First-principles data

Crystal & Symmetry & Case & Theory & Result \\
\hline
PbGeSi7C & Pm & - & PET-MAD-S 1.6 (machine-learned potential) & transverse speed of sound in a polycrystal 3.526 km/s; elastic Debye temperature 428.7 K \\
ordered In$_{0.75}$Al$_{0.25}$As & Cm, no. 8 & Ti on the Al site (site 2 of 2), 1 in 6 & r2SCAN+rVV10 & net spin moment of the cell 1 μB; largest spin moment on one atom 0.869 μB \\